Q: What does r²SCAN give for a Ni substitutional on Al in α-aluminium oxide (#167) (net charge +1 e) (remark: such values missed their lab check)?
A: The oxygen 1s initial-state chemical shift in binding energy, referenced to the perfect lattice and averaged over the 3 atoms in the lower-valued of 2 distinct sets lying 1.9 Å from the centre of the defect is 1.22 eV, the initial-state O 1s core-level binding energy shift relative to the pristine crystal, averaged over 3 atoms at 1.9 Å from the defect center (higher value of 2 inequivalent site types at that distance) is 1.52 eV and the average change in oxygen 1s binding energy from its perfect-crystal value for 3 atoms 3.2 Å from the defect center (initial-state approximation) is 0.37 eV.